MACE-MPA-0 (machine-learned potential) gives BaCa2SiO5 (P-42m, tetragonal) (remark: doubtful: the cell and its end members may not have kept one structure) an energy of mixing from Ba3SiO5 and Ca3SiO5 in the P-43m structure of 69.00 meV/atom.